YPdAl (space group Pnma) by r2SCAN meta-GGA => bulk modulus 103 GPa
FeNiLiF6 (space group P42nm, no. 102) by r2SCAN+U => largest atomic moment 4.09 μB, magnetisation 0.36 T, lead of parallel spins over the best other order -33 meV per magnetic atom
Cs4CuO4 (space group P-43m) by r2SCAN meta-GGA => density 4.69 g/cm³, energy above competing phases 179 meV/atom, cohesive energy 2.98 eV/atom
FeMnGe3 (space group P3m1, no. 156) by DFT (PBE) => density 7.33 g/cm³, energy above competing phases 130 meV/atom, cohesive energy 3.98 eV/atom, states at Fermi level 0.71 per eV per atom
MnNiS2 (space group P63mc, no. 186) by r2SCAN meta-GGA => energy of formation -0.8 eV per atom
ZrPS (space group P4/nmm, no. 129), spin polarization neglected by r2SCAN meta-GGA => energy of formation -1.4 eV per atom
manganese(II) chloride (space group Pnnm, no. 58) by HSE06 hybrid DFT => energy of formation -1.6 eV per atom [expt.: MnCl2 (R-3m): formation enthalpy -482.4 kJ/mol (298 K)]
TaO2Cl2 (space group C2/c, no. 15) by r2SCAN+rVV10 => volume 18 Å³ per atom